First-principles data

monoclinic NbZr2CN in #5 by r²SCAN-L => computed band-gap energy 0.00 eV
La6N4SeS in C2/m by MACE-MPA-0 (machine-learned potential) => wavenumber of the lowest-lying optical phonon at the Brillouin zone centre (negative if imaginary) 67.07 1/cm